Simulation summary

r2SCAN meta-GGA gives GdSbO4 in P21/c an average gadolinium spin moment with its induced spin polarisation included of 7 Bohr magnetons.
r2SCAN+U predicts that SrFeAlO4 in #82 has an average iron spin moment with its induced spin polarisation included of 5 Bohr magnetons.
r2SCAN meta-GGA gives CrSbSe in #198 an average chromium spin moment with its induced spin polarisation included of 3 Bohr magnetons.
r2SCAN meta-GGA predicts that PdCrS2 in #194 has an average chromium spin moment with its induced spin polarisation included of 1.92 Bohr magnetons.